Calculated properties

| Formula | Symmetry | Functional | Net moment [μB/atom] |
|---|---|---|---|
| plutonium dihydride (PuH2) | Fm-3m, #225 | r²SCAN | 0.0 |